GaUCl6 (C2/m) / r2SCAN+rVV10 shifted to the HSE06 gap / refractive index n (λ → ∞) 2.07 / high-frequency dielectric constant ε_∞ 4.27 / real refractive index (589 nm) 2.35 / static electronic birefringence 0.275 / birefringence (λ = 589 nm) 0.686 / photon energy at which the direct absorption coefficient reaches 1 μm⁻¹ 2.29 eV
C9H14Br5Cu2N (P-1) / DFT-HSE06 / magnitude of the largest Cu magnetic moment within atomic spheres 0.56 μB / magnitude of the largest Br magnetic moment within atomic spheres 0.16 μB
Sc5 Se7 (C2/m) / DFT-r2SCAN / reflectance at 450 nm 37 % / reflectance at 550 nm 31 % / reflectance at 633 nm 27 % / reflectance at 650 nm 26 %
K5CuTeS2 (P4/mmm) / r2SCAN+rVV10 / theoretical minimum direct band gap 1.84 eV / theoretical E_g^SOC 1.72 eV